Compound	System	Method	Remark	C 1s binding energy (referenced to the vacuum level of the adsorbate-free surface, calibrated to one measured line) [eV]
α-cristobalite SiO₂(101) with 4.9 Q³ silanols/nm²	C atom (in a molecule with no bond to the surface; bonded to 3 H and N; one of 4 alike) of intact adsorbed SiH2(NMe2)2, coverage 0.61 per nm²	HSE06 ΔSCF on r²SCAN+rVV10 geometries	its lab check passed, but had no case like this	291.67
pristine (001) facet of m-HfO₂	C atom (bonded to 2 H, C and Ga; one of 2 alike) of intact adsorbed GaEt3, coverage 0.95 per nm²	r²SCAN ΔSCF on r²SCAN+rVV10 geometries	its lab check passed, but had no case like this; the surface is metastable, as it has a lower form	288.89